Computed values

Bi2Pd3Mg2 (space group #160)
functional: r2SCAN
⟨V_Bader⟩(Mg): 6.5 Å^3
⟨V_Bader⟩(Pd): 23.6 Å^3
⟨V_Bader⟩(Bi): 28.5 Å^3